compound	space group	case	theory	remark	result
pristine Al(111) surface	-	reaction N2H4 → NHNH2* + H* (dissociative adsorption), surface cell area 1.10 nm²	transition-state theory on r2SCAN+rVV10	this method missed its lab check on barriers	lg(r/s⁻¹) per free surface site, gas → TS, 1 Torr, 200 °C 1.9; lg(r/s⁻¹) per free surface site, gas → TS, 1 Torr, 300 °C 1.9; lg(r/s⁻¹) per free surface site, gas → TS, 1 Torr, 400 °C 1.8; log₁₀ of the first-order rate constant for reaction from the adsorbed state, in s⁻¹, at 100 °C 1.4; log₁₀ of the first-order rate constant for reaction from the adsorbed state, in s⁻¹, at 200 °C 3.6; log₁₀ of the first-order rate constant for reaction from the adsorbed state, in s⁻¹, at 300 °C 5.1
IrSi	Pnma, #62	Pt diffusing by the vacancy mechanism, replacing iridium, paired with an iridium vacancy, b the shortest and c the longest axis	RPBE on r2SCAN geometries	not checked against measurements	vacancy–solute binding energy, positive for attraction 0.01 eV
a single Cr adatom on Ir(100)	-	-	transition-state theory on RPBE with r2SCAN+rVV10's prefactor	the same calculation in r2SCAN+rVV10 missed its lab check on barriers; functionals disagree on its spin	single-path hopping rate in the most favourable direction at 25 °C 1.1 s⁻¹; single-path hopping rate in the most favourable direction at 100 °C 380 s⁻¹; single-path hopping rate in the most favourable direction at 250 °C 290000 s⁻¹; single-path hopping rate in the most favourable direction at 400 °C 1.2e+07 s⁻¹
zinc-blende ZnS	F-43m	Ti on Zn's site, in its lowest form at each charge	DD-r2SCAN	not checked against measurements	(+/0) charge transition level above the VBM 2.00 eV; pressure coefficient of the (+1/0) transition level relative to the valence band maximum -4 meV/GPa; pressure coefficient of E<sub>C</sub> − ε(+1/0) 65 meV/GPa